First-principles data

Calculations on La2MgTiO6 (P21/c) (gap: HSE06) with the Bethe-Salpeter equation (on r²SCAN's bands) yield a S1 exciton binding energy (BSE) of 0.800 eV, a splitting between the lowest singlet and the lowest bright exciton of 66 meV, an E(first non-dark singlet) − E(S1) of 0.000 meV, a total oscillator strength f_tot of the first bright exciton of 0.27 per nm³, a lowest bright exciton oscillator strength for optimally polarised light of 0.8 per nm³ and a ΔEST of 120.4 meV.
Calculations on K2(SeH)Br (P21/m, #11) with r²SCAN+rVV10 yield a ρ of 2.73 g/cm^3, an energy relative to the most stable decomposition products of 9 meV per atom and a cohesive energy of 2.95 eV/atom.